DFT results

Task: estimate the PBEsol result for 3C-GaP.
Answer: Voigt-Reuss-Hill Poisson ratio ν_VRH 0.240, longitudinal wave speed c_L in a polycrystal 6.114 km/s, transverse wave speed c_T in a polycrystalline solid 3.574 km/s and θ_D from the mean sound velocity 434.1 K
Measurements on it find a Poisson's ratio of 0.305 (298 K), a longitudinal speed of sound of 6.32 km/s (298 K), a transverse speed of sound of 3.75 km/s and a Debye temperature of 468 K (zincblende).

Q: What does PBEsol give for Na2LiCo3O6 [No. 12]?
A: The crystal density is 5.072 g/cc, the nearest-neighbor distance averaged over all atoms is 1.992 angstrom, the lattice parameter a is 4.974 angstrom, the unit-cell parameter b is 8.611 angstrom, the c-axis lattice parameter is 5.248 angstrom and the conventional unit-cell parameter β is 108.4 °.